First-principles data

Hf2 Nb8 Sc1 Ta4 (I4/m) by r2SCAN meta-GGA => average volume per atom 18.8 Å^3/atom
As3 Cs2 Na1 O9 (P2$_{1}$3) by r2SCAN meta-GGA => average volume per atom 19.2 Å^3/atom
B1 Be1 N1 O1 (R3m) by r2SCAN meta-GGA => average volume per atom 6.3 Å^3/atom
ZnGa2GeAs4 (I-4) by r²SCAN+rVV10 => average volume per atom 22.4 Å^3/atom